* nevskite (bismuth monoselenide), N<sub>Se</sub> center (site 1 of 3), 1 in 18: DFT-LDA (remark: doubtful) net μ<sub>spin</sub> per cell 0.001 μB, max. atomic spin moment m<sub>s</sub> 0.000 μB
* RuO2 in P42/mnm, (001) surface, 10.8 Å film: GGA-PBE DOS within ~0.2 eV of E<sub>F</sub> 0.431 states/eV per atom